Simulation summary

Q: What does r2SCAN meta-GGA give for an O atom (bonded to 2 In and 1 Ga; 3.58 Å from the defect) at interstitial H (charge +1; as a hydroxyl; nearest metals In at 2.6 Å, In at 2.6 Å, In at 2.9 Å, Ga at 3.1 Å and In at 3.1 Å) in low-density amorphous InGaZnO4 (5.24 g/cm³) (remark: such values missed their lab check; a learned potential made the glass)?
A: The quadrupole coupling C_Q of ¹⁷O is 2.85 MHz and the field-gradient asymmetry η is 0.32.